Crystal, Method, Remark, Energy of the defect at the boundary minus that of the same defect in bulk TaN [eV]
diffusion of the N vacancy along the Σ7 (21-30) twin boundary in WC-type TaN, GGA-PBEsol, not checked against measurements, -2.81